formula & space group & case & method & remark & equilibrium activation energy of diffusion by Ni vacancies, from its most stable site (Ni-rich) [eV] & equilibrium activation energy of diffusion by Ni vacancies, from its most stable site (Si-rich) [eV] \\
\hline
nickel monosilicide & Pnma & solute Os atoms, chemical-potential range limited by precipitation of the pure elements or by vacancies forming spontaneously, without other compounds as competing phases & r²SCAN & this method missed its lab check & 5.09 & 4.14 \\